Crystal & Symmetry & System & Functional & Remark & Result \\
\hline
tetragonal AuLa₂Ba & No. 99 & - & PET-MAD-S 1.6 (machine-learned potential) & - & elastic stiffness coefficient c44 13.58 GPa; Poisson's ratio from the Hill-averaged bulk and shear moduli 0.297; aggregate compressional wave velocity V_P 2.541 km/s; transverse sound velocity v_t of the polycrystalline aggregate 1.365 km/s; Debye temperature derived from elastic moduli 137.8 K \\
stannite SnCdCu₂Se₄ & - & (100) in-plane biaxial strain of -3.6% & r²SCAN & without LO-TO splitting & highest-frequency Γ mode without LO–TO splitting 235 cm-1 \\